| Formula | Symmetry | System | Functional | Result |
|---|---|---|---|---|
| Ta2Se3(010) surface | P2_1/m, No. 11 | thickness t = 5.0 Å | hybrid DFT (HSE06) | calculated direct band gap 0.981 eV |
| NbPdSi | Pnma | (110) surface, 4.9 Å film | r2SCAN+rVV10 | calculated energy band gap 0.00 eV |
| ZrMo2ReS8 | Pmm2, No. 25 | point defect In_Mo (site 2 of 2), site fraction 1/4 | BEEF-vdW | near-Fermi-level density of states (DOS, window half-width ≈ 0.4 eV) 0.447 states/eV per atom |
| Ru2Te3 | R-3, No. 148 | - | hybrid DFT (HSE06) | cell volume per atom 22.5 A^3/atom |
| Mg2Cd5ZnS8 | Cm, No. 8 | - | hybrid DFT (HSE06) | calculated max. energy gap near EF 2.771 eV; calculated energy gap between occupied and unoccupied states 2.771 eV |
| LuH2O2Cl(010) surface | P2_1/m, No. 11 | thickness t = 6.9 Å | HSE12 | calculated energy band gap 6.39 eV |
| HfZr2Se3Te3 | P3m1 | S substituting for Te (site 3 of 3), 1 in 12 | rVV10 | near-Fermi-level density of states (DOS, window half-width ≈ 0.4 eV) 0.257 states/eV per atom |
| ScGeO | - | (100) film, about 7 Å thick (on the ordered crystal's own axes) | DFT-PBEsol | calculated energy band gap 0.00 eV |
| PdAl4Si | I41/amd | (110) surface, 4.2 Å film | DFT-PBEsol | surface formation energy 1.22 J/m^2 |
| CsK2Cl3(010) surface | Immm, No. 71 | thickness t = 13.1 Å | optPBE-vdW | conduction band minimum below the vacuum level 1.69 eV |
| Nb5VMoMn | Amm2, No. 38 | - | DFT (r2SCAN) | cell volume per atom 16.2 A^3/atom |
| ZnPbTi4N2 | P-6m2, No. 187 | - | DFT (LDA) | near-Fermi-level density of states (DOS, window half-width ≈ 0.4 eV) 0.558 states/eV per atom |